{"compound": "ordered Hf0.5Zr0.5O2", "space_group": "#7", "system": "Hf-site Rh (RhHf), polar orthorhombic phase, Hf and Zr in alternate (001) planes, charge -2, spin 1/2, about C1 symmetry, nucleus: Hf with 7 O at 2.07 to 2.24 Å, 3.55 Å from the atom with the most spin", "method": "PBEsol on HSE06 geometries", "remark": "hardly checked against measurements for such a metal; the isotropic part lacks core polarization", "isotropic ¹⁷⁷Hf hyperfine coupling a [MHz]": -1.35, "axial ¹⁷⁷Hf hyperfine coupling b (A∥ = a + 2b) [MHz]": 0.28}
{"compound": "gas-phase ion-pair formation e⁻ + ZrCl2(NMe2) → ZrCl2⁻ + NMe2⁺ (rearranged) + e⁻", "method": "ωB97M-V//ωB97X-D3(BJ)", "remark": "not checked against measurements", "thermochemical threshold energy at 0 K [eV]": 8.29}
{"compound": "RhCp(CO)2 adsorbed on Rh(211) precovered with 11.2 H per nm²", "system": "slab cell with a surface area of 1.78 nm²", "method": "rev-vdW-DF2", "remark": "an adsorbate's ring lies on the surface, and has nearly left its metal", "shortest bond from adsorbate Rh to surface Rh [Å]": 2.66, "shortest bond from adsorbate C to surface Rh [Å]": 2.00, "longest Rh-C bond length within the adsorbate [Å]": 2.43, "Rh-H bond length within the adsorbate [Å]": 1.92, "C-H bond length within the adsorbate [Å]": 1.15, "longest C-C bond length within the adsorbate [Å]": 1.49}
{"compound": "clean (001)-oriented C54 TiSi2 surface", "system": "C atom (bonded to 3 H and N) of intact adsorbed MeNH2, 0.64 nm⁻² coverage", "method": "RPBE ΔSCF on r2SCAN+rVV10 geometries", "remark": "not checked against measurements; the thin slab distorts; the surface is metastable, as it has a lower form", "core-level C 1s binding-energy shift (relative to C bonded to 3 H and N in gaseous MeNH2, after adding the adsorbate-free surface's work function) [eV]": -1.31}
{"compound": "structurally amorphous Ru45Si30N25", "system": "quenched from the melt, no thermal motion", "method": "PBEsol + Kubo-Greenwood", "remark": "the same calculation in r2SCAN missed its lab check on glasses; the true value may be far higher, owing to localization; its elements have begun to separate, so it may depend on the cell's size; quenched so fast that a real film may be bonded otherwise; not fully relaxed; a learned potential made the glass", "residual resistivity [μΩ cm]": 299}
{"compound": "aqueous [Co(C2H7NO)2(H2O)2]³⁺", "system": "octahedral, singlet, ligand bound by 2 alcohol OH and 2 amine N, protonated at coordinated alcohol O ×2; ligand, in any protonation state: ethanolamine", "method": "B3LYP-D4/C-PCM with no outer waters", "O-H bond length of the most positive H [Å]": 0.975, "zero-point energy [kJ/mol]": 684.9, "coordination number of Co": 6}
{"compound": "H2O* → OH* + H* on ethylbenzene-precovered Mo(110) (1.7 molecules/nm²)", "system": "1.75 nm² cell, PhEt: ethylbenzene", "method": "harmonic transition-state theory on RPBE//rev-vdW-DF2", "remark": "the search may have missed a lower arrangement of the layer; any barrier to entering the layer is left out", "log10 of the reaction probability per collision from the gas (300 °C, if the layer doesn't block it)": -7.2}
{"compound": "single Bi atom adsorbed at the B step edge (triangular microfacet) of Au(111)", "method": "transition-state theory on PBEsol with r2SCAN+rVV10's prefactor", "remark": "the same calculation in r2SCAN+rVV10 missed its lab check on barriers", "rate per path of hopping on the terrace (25 °C) [s⁻¹]": 2.3e+10, "rate per path of hopping on the terrace (100 °C) [s⁻¹]": 5.5e+10}
{"compound": "amorphous In-Ga oxide (In:Ga = 1:2)", "system": "H atom (of a hydroxyl; nearest O at 0.974 and 1.96 Å; its O has Ga at 1.83 Å (which has 4 O), In at 2.19 Å (6 O)) at interstitial H (charge -1; as a hydroxyl; nearest metals Ga at 2.5 Å, In at 2.7 Å, Ga at 2.8 Å, Ga at 3.0 Å and In at 3.1 Å)", "method": "r2SCAN meta-GGA", "remark": "such values missed their lab check, which had only other elements; a learned potential made the glass; metals trap two of the electrons, and in HSE06 such forms are almost never as stable as charge +1", "quadrupole coupling C_Q of ²H [MHz]": 0.262, "field-gradient asymmetry η": 0.09}
{"compound": "α-cristobalite SiO2(101) with 4.9 F per nm²", "system": "ligand transfer F* + CF3COOH → CF3COO* + HF, which hands CF3COO to a top Si atom (originally bonded to 3 O and 1 F), 1.63 nm² cell", "method": "HSE06-D3(BJ)//r2SCAN+rVV10", "remark": "not checked against measurements", "adsorption energy before reaction (negative if bound) [eV]": -0.43, "reaction energy (from the separated reactants to the separated products) [eV]": 0.55, "reaction energy (from the separated reactants to the adsorbed products, before desorption) [eV]": 0.70, "desorption energy of the gaseous product [eV]": -0.16}
{"compound": "gaseous GeCl2(OMe)", "system": "name: dichloro(methoxo)germanium", "method": "binary-encounter-Bethe (BEB) theory on G0W0 levels//ωB97X-D3(BJ)", "remark": "this method missed its lab check", "peak total electron-impact ionization cross section [Å²]": 14.6}
{"compound": "single W adatom on Ta(110) with Zn in a quarter of its top layer", "method": "r2SCAN+rVV10", "remark": "the added element's arrangement is assumed", "distance to the nearest Ta atom (at its lowest site) [Å]": 2.45, "height above the clean surface's outermost atom (at its lowest site) [Å]": 1.38, "Bader charge (at its lowest site) [e]": -0.58, "magnitude of its Hirshfeld spin moment (at its lowest site) [μB]": 0.00}
{"compound": "unterminated a-Al2O3 slab", "system": "etch step *AlCl2 + HCl(g) → *AlCl2-Cl + H (on 1 O) (HCl splitting its H-Cl bond; once the site has reacted with 2 HCl), at a site with one Al that starts bonded to O at 1.84, O at 1.87, O at 1.90, Cl at 2.12 and Cl at 2.39 Å, 1.11 nm² cell", "method": "transition-state theory on HSE06-D3(BJ)//r2SCAN+rVV10", "remark": "not checked against measurements; a barrierless path may exist; a higher saddle may lie on the way; a lower path may exist; one patch of a glass that a learned potential made", "log10 of the rate of crossing the barrier in s⁻¹ (from the gas at 1 Torr, per free site, 250 °C)": 2.7, "log10 of the rate of crossing the barrier in s⁻¹ (from the gas at 1 Torr, per free site, 600 °C)": 2.5, "log10 of the rate constant of crossing the barrier in s⁻¹ (from the adsorbed state, 25 °C)": 1.4, "log10 of the rate constant of crossing the barrier in s⁻¹ (from the adsorbed state, 250 °C)": 6.1, "log10 of the rate constant of crossing the barrier in s⁻¹ (from the adsorbed state, 600 °C)": 8.6}
{"compound": "an extra Ge atom in amorphous ZrO2", "system": "mean over cells' lowest sites", "method": "PBEsol on r2SCAN geometries", "remark": "not checked against measurements; a learned potential made the glass; charge or spin leaves the guest in some cells", "transition level above valence band (+2/0) [eV]": 2.81}
{"compound": "V on Ru's site in amorphous Ru70Ta30", "system": "mean over sites", "method": "RPBE on r2SCAN geometries", "remark": "not checked against measurements; a learned potential made the glass", "substitution energy (against bulk V and bulk Ru) [eV]": -0.32}
{"compound": "a regular Si atom (as a self-trapping site) near the interface of HfO2/nitrided SiO2 on Si(001)", "system": "1.2 Å into the amorphous SiO2 from interface 2, the first interface of SiO2 with HfO2, at a site bonded to 4 O, Fermi level at the VBM of Si", "method": "r2SCAN meta-GGA", "remark": "one site in one model; not checked against measurements", "formation energy from the neutral site as built (charge 0) [eV]": 0.00}
{"compound": "Pd_3 cluster on the clean ZrN(100) surface", "system": "lowest-energy geometry found, no chemical reaction with the support", "method": "RPBE", "remark": "the same calculation in r2SCAN+rVV10 missed its lab check; this method wrongly makes the bulk metal magnetic; the flat form isn't level", "energy per atom relative to the bulk metal [eV]": 0.42}
{"compound": "dinickel silicide", "space_group": "#62", "system": "Cr at an interstitial site (Cr_i)", "method": "optB86b-vdW on r2SCAN geometries", "remark": "not checked against measurements; it pushes an atom of Ni off its site", "solution energy (against bulk Cr) [eV]": 3.70}
{"compound": "bare monoclinic-phase ZrO2 (-111) substrate", "system": "C atom (bonded to 3 H and C; 2.3 Å above the adsorbate-free surface's top heavy atom) of intact adsorbed AlEt3, 0.75 nm⁻² coverage", "method": "r2SCAN ΔSCF on r2SCAN+rVV10 geometries", "remark": "its lab check passed, but had no case like this", "core-level C 1s binding energy (from the vacuum level of the adsorbate-free surface, calibrated to one measured line) [eV]": 289.20}
{"compound": "amorphous phase of In-Ga-Zn-O with 3:2:1 cation stoichiometry", "system": "O atom (bonded to 2 In, 1 Ga and 1 Zn; 2.62 Å from the defect) at an O vacancy (charge 0; the missing O was bonded to 1 In, 1 Ga and 1 Zn; nearest metals Zn at 1.5 Å, Ga at 1.7 Å, In at 2.5 Å, In at 3.1 Å and Ga at 3.4 Å)", "method": "HSE06 on r2SCAN geometries", "remark": "such values missed their lab check; a learned potential made the glass", "quadrupole coupling C_Q of ¹⁷O [MHz]": -2.55}
{"compound": "a-In-Zn-O (cation ratio In:Zn = 1:3)", "system": "Zn atom (with a share of the trapped electrons; neighbours O at 1.92 and 1.94 Å; nearest metal Zn at 2.39 Å; 1.74 Å from the defect) at an O vacancy with one H 3.9 Å away (charge -1; as H on metal; the missing O was bonded to 1 In and 3 Zn; the metals nearest to the vacant site are Zn at 1.5 Å, Zn at 1.7 Å, Zn at 1.8 Å, Zn at 2.6 Å and Zn at 2.9 Å)", "method": "HSE06 ΔSCF on r2SCAN geometries", "remark": "not checked against measurements; a learned potential made the glass; metals trap two of the electrons, and in HSE06 such forms are almost never as stable as charge +1; without the cell's charged background, about 0.2 eV higher per unit of positive charge", "core-level Zn 2p binding-energy shift (relative to its element's mean in the defect-free film) [eV]": 0.47}
{"compound": "tantalum(IV) carbide", "space_group": "#225", "system": "diffusion of interstitial I, kick-out configuration with I in place of C at the energy minimum, taken at the highest saddle for 3D migration, with 4 C and 4 Ta around I", "method": "r2SCAN meta-GGA", "Bader charge of I [e]": 0.27, "Bader volume of I [Å³]": 15.2}
{"compound": "SnS-type single-layer SnGeSSe (top sublayer Ge + Se, bottom sublayer Sn + S)", "system": "off-centring reoriented along the zigzag axis, fixed polar-form cell", "method": "DFT-LDA", "remark": "not checked against measurements", "energy relative to the polar form [meV per 4-atom cell]": 12.86}
{"compound": "first transition state in the aqueous oxidation of the Si-Si bond of Si(OH)3-SiH2CH3 (a cluster model of carbon-doped silicon) by peracetic acid", "system": "3 further explicit waters, etchant at 1 mol/L, multistep oxidation; at this point: Si-O forms and H transfer", "method": "B3LYP-D4/C-PCM", "Si-Si distance (bond to the leaving group) [Å]": 2.345, "magnitude of the imaginary frequency [cm-1]": 442, "Si-O distance (forming bond) [Å]": 2.153, "angle between the forming bond and the bond to the leaving group [degrees]": 86}